Calculated properties

zincblende gallium nitride [F-43m, cubic]
functional: r²SCAN
average frequency weighted by the Ga partial VDOS: 243 cm⁻¹
average frequency weighted by the N partial VDOS: 601 cm⁻¹

RbAu(IO3)4 [C2, monoclinic], for T = 300 K
functional: r²SCAN
median group velocity of heat-carrying phonons along the direction of lowest thermal conductivity: 1.0 km s⁻¹
median lifetime of phonons carrying heat along the worst-conducting direction: 8.8 ps

Ag3CuS2 [I4_1/a, tetragonal], free holes
functional: r2SCAN + spin-orbit coupling
remark: The undoped crystal's own electrons and holes change the coefficient by 10 μV/K or more up to 10¹⁸ per cm³ at 900 K, and the second set's often at heavier doping and lower temperature too. Those values hang on the gap, and on giving electrons and holes the same relaxation time. r2SCAN usually makes a gap too narrow. HSE06 gives these bands a gap of 1.94 eV
thermoelectric power (TEP) at room temperature with doping of 1e+18 per cubic centimetre: 706 μV K⁻¹
thermoelectric power (TEP) at room temperature with doping of 1e+19 per cubic centimetre: 507 μV K⁻¹
thermoelectric power (TEP) at room temperature with doping of 1e+20 per cubic centimetre: 309 μV K⁻¹
thermoelectric power (TEP) at room temperature with doping of 1e+21 per cubic centimetre: 112 μV K⁻¹

ZrVO4 [P2/c, monoclinic], O 1s, reference: IrO2, in space group 136
functional: r²SCAN
binding energy below the valence band edge: 529.60 eV
XPS chemical shift: -0.40 eV
initial-state core-level shift: -1.45 eV
final-state part of the XPS binding energy shift: 1.05 eV

SrY2Se3 [P-3m1, trigonal]
functional: r²SCAN
plasma frequency: 3.1 eV
rms electron speed at E_F: 0.51 ×10⁶ m/s
Allen–Dynes logarithmically averaged phonon energy: 12 meV
coupling-weighted RMS phonon energy: 14 meV
λ⟨ω²⟩: 96 meV²
phonon energy ħω where cumulative λ(ω) reaches λ/2: 11 meV

La3InSe6 [Cmc2_1, orthorhombic]
functional: r2SCAN+rVV10 and r2SCAN
position of the strongest infrared absorption band: 157 cm⁻¹
integrated intensity of the strongest infrared absorption band: 303 km/mol
IR intensity summed over all modes: 2620 km/mol
highest LO frequency of the IR-active modes: 238 cm⁻¹

La15GdO24 [C2, monoclinic], for T = 300 K
functional: r²SCAN
third- to second-order force ratio F_3/F_2 in percent at classical thermal displacements: 15
percent of heat-carrying phonon scattering due to four-phonon processes: 3
off-diagonal contribution to lattice thermal conductivity in percent: 10

half-Heusler TaRhSn
functional: r²SCAN
remark: without LO-TO splitting
highest-frequency Γ mode without LO–TO splitting: 223 cm⁻¹

CaPtF6 [R-3]
functional: r²SCAN
mean onsite force constant of the calcium atoms: 137 N/m
mean onsite force constant of the platinum atoms: 872 N/m
mean onsite force constant of the fluorine atoms: 156 N/m

silver indium tungstate [C2/c, monoclinic], for T = 600 K
functional: r²SCAN
lattice contribution to the thermal conductivity along a within one grain of size 100 nm: 1.8 W/(m·K)
lattice thermal conductivity along the b axis within a single 100 nm grain: 1.3 W/(m·K)
intragranular κ_lat along the c axis (grain size 100 nm): 2.6 W/(m·K)

Gd11Y5O24 [C2, monoclinic]
functional: r²SCAN
remark: without LO-TO splitting
highest-frequency Γ mode without LO–TO splitting: 573 cm⁻¹

AgAlO2 [Pna21], electrons
functional: r2SCAN + spin-orbit coupling
thermoelectric power (TEP) at room temperature with doping of 1e+18 per cubic centimetre: -373 μV K⁻¹
thermoelectric power (TEP) at room temperature with doping of 1e+19 per cubic centimetre: -185 μV K⁻¹
thermoelectric power (TEP) at room temperature with doping of 1e+20 per cubic centimetre: -55 μV K⁻¹

FeSb2O6 [P4_2/mnm, tetragonal]
functional: r2SCAN+U
formation energy per atom: -1.68 eV/atom

SrMg3Si2 [C2/m], holes
functional: HSE06 + spin-orbit coupling
thermoelectric power (TEP) at room temperature with doping of 1e+18 per cubic centimetre: 12 μV K⁻¹
thermoelectric power (TEP) at room temperature with doping of 1e+19 per cubic centimetre: 12 μV K⁻¹
thermoelectric power (TEP) at room temperature with doping of 1e+20 per cubic centimetre: 11 μV K⁻¹
thermoelectric power (TEP) at room temperature with doping of 1e+21 per cubic centimetre: 5 μV K⁻¹

Cu2MnCr3Se8 [R-3m]
functional: r²SCAN
root-mean-square displacement of Cu along one axis at 0 K: 0.047 angstrom
root-mean-square displacement of Mn along one axis at 0 K: 0.043 angstrom
root-mean-square displacement of Cr along one axis at 0 K: 0.043 angstrom
root-mean-square displacement of Se along one axis at 0 K: 0.040 angstrom

LaMg2TaN4 [Pmn2_1, orthorhombic], for T = 300 K
functional: r²SCAN
frequency below which phonons contribute 50% of κ_L: 48 cm⁻¹
frequency below which phonons contribute 90% of κ_L: 160 cm⁻¹